Calculated properties

Q: What does PBEsol on r²SCAN+rVV10 geometries give for a t-HfO2 (101) slab in vacuum (P42/nmc, 5 cation layers) (HF adsorbed on both surfaces at 4 per 45 Å² each, indexed to lattice parameters 3.6, 3.6 and 5.2 Å) (remark: not checked against measurements; it may have no barrier to the lower form; sensitive to the arrangement of H; only metastable)?
A: The vacuum-level difference ΔE_vac between the two sides (absolute value) is 0.05 eV.